Q: What does r²SCAN+rVV10 give for the ligand transfer F* + Sn(acac)2 → acac* + SnF(acac), which hands acac to a top Hf atom (originally bonded to 6 F) on amorphous HfOF2 (1.39 nm² cell) (remark: one site of one small amorphous model)?
A: The Bader charge of the reacting F atom at the transition state is -0.69 e, the Bader charge of the reacting Hf atom at the transition state is 2.90 e and the Bader charge of the reacting Sn atom at the transition state is 1.49 e.

Task: estimate the r²SCAN+rVV10 result for the ligand transfer F* + SiCl(CH3)3 → Cl* + SiF(CH3)3, which hands Cl to a top Si atom (originally bonded to 3 N and 1 F) on (0001) face of beta-Si3N4 bearing 6.0 fluorine atoms and 6.0 NH per square nanometer (1.50 nm² surface cell).
Answer: Bader charge of the reacting F atom at the transition state -0.92 e and Bader charge of the reacting Cl atom at the transition state -0.73 e

Q: What does r²SCAN+rVV10 give for the ligand transfer F* + Al(C2H5)3 → C2H5* + AlF(C2H5)2, which hands C2H5 to a top Mg atom (originally bonded to 5 F) on MgF2(110) (1.58 nm² cell)?
A: The Bader charge of the reacting F atom at the transition state is -0.93 e, the Bader charge of the reacting Al atom at the transition state is 2.43 e and the Bader charge of the reacting C atom at the transition state is -0.58 e.

Q: What does r²SCAN+rVV10 give for the ligand transfer F* + SOCl2 → Cl* + SOFCl, which hands Cl to a top Hf atom (originally bonded to 6 F) on a-HfF4 (1.39 nm² surface cell) (remark: one site of one small amorphous model)?
A: The Bader charge of the reacting F atom at the transition state is -0.70 e, the Bader charge of the reacting Hf atom at the transition state is 2.85 e, the Bader charge of the reacting S atom at the transition state is 1.99 e and the Bader charge of the reacting Cl atom at the transition state is -0.62 e.

Task: estimate the r²SCAN+rVV10 result for the ligand transfer F* + TiCl4 → Cl* + TiFCl3, which hands Cl to a top Sc atom (originally bonded to 5 F; already with 2 Cl in place of as many F) on fivefold site on the (100) surface of ScF3 (1.62 nm² surface cell) (remark: other bonds change too; the saddle covers only part of the step).
Answer: Bader charge of the reacting F atom at the transition state -0.72 e, Bader charge of the reacting Ti atom at the transition state 2.12 e and Bader charge of the reacting Cl atom at the transition state -0.71 e

Task: estimate the r²SCAN+rVV10 result for the ligand transfer F* + BCl3 → Cl* + BFCl2, which hands Cl to a top Al atom (originally bonded to 3 N and 3 F) on AlN(0001) with three F for every four top Al atoms (1.33 nm² surface cell) (remark: the polar slab has an unscreened field).
Answer: Bader charge of the reacting F atom at the transition state -0.91 e, Bader charge of the reacting B atom at the transition state 2.26 e and Bader charge of the reacting Cl atom at the transition state -0.80 e

Q: What does r²SCAN+rVV10 give for the etch step (*F)(*O)2(*OH)GaF2 → the surface without it + GaF3(g) (GaF3 leaving; once the site has reacted with 3 HF) on pristine β-Ga2O3(010) (1.37 nm² surface cell) (remark: it's only for a move to another site; the saddle may be that of another motion; the surface is metastable, as it has a lower form; charges from the smooth valence density)?
A: The Bader charge of the reacting F atom at the transition state is -0.74 e.

Task: estimate the r²SCAN+rVV10 result for the ligand transfer F* + SOCl2 → Cl* + SOFCl, which hands Cl to a top Al atom (originally bonded to 5 F) on α-AlF3(01-12) at its fivefold site (1.92 nm² cell).
Answer: Bader charge of the reacting F atom at the transition state -0.77 e, Bader charge of the reacting S atom at the transition state 1.95 e and Bader charge of the reacting Cl atom at the transition state -0.75 e

Task: estimate the r²SCAN+rVV10 result for the ligand transfer F* + Al(C2H5)3 → C2H5* + AlF(C2H5)2, which hands C2H5 to a top Al atom (originally bonded to 3 O and 3 F) on surface-fluorinated α-Al2O3(0001), 15.3 F nm⁻² (1.37 nm² surface cell).
Answer: Bader charge of the reacting F atom at the transition state -0.95 e and Bader charge of the reacting C atom at the transition state -0.89 e